Computed values

PBE+D3(BJ) run on β-Si3N4 (P63/m) (remark: doubtful: it includes the strain energy of another functional's geometry) finished: energy relative to the Fd-3m phase = -80.64 meV atom⁻¹
PBEsol run on Ge3N4 (I-43d) (remark: doubtful) finished: energy relative to the Fd-3m phase = -9.32 meV atom⁻¹
SCAN run on MoO2 (P-3m1) (remark: doubtful: it includes the strain energy of another functional's geometry) finished: energy relative to the Fd-3m phase = -21.15 meV atom⁻¹
PET-OMat-S (machine-learned potential) run on MgAg2 (Cmcm) finished: energy relative to the Fd-3m phase = -108.8 meV atom⁻¹
r²SCAN run on α-quartz GeO2 finished: energy relative to the Fd-3m phase = -151.3 meV atom⁻¹
rSCAN run on CdAl (R-3m) (remark: doubtful: it includes the strain energy of another functional's geometry) finished: energy relative to the Fd-3m phase = -113.7 meV atom⁻¹
MACE-MPA-0+D3(BJ) (machine-learned potential) run on inverse spinel MgGa2O4 (Imma) finished: energy relative to the Fd-3m phase = -11.21 meV atom⁻¹
WC run on AuO2 (Fm-3m) (remark: doubtful: it includes the strain energy of another functional's geometry) finished: energy relative to the Fd-3m phase = 91.13 meV atom⁻¹